Computed values

At the time-dependent r²SCAN level, AsSe2 [No. 5] shows an energy loss at the strongest EEL peak by time-dependent density functional theory of 18.8 eV.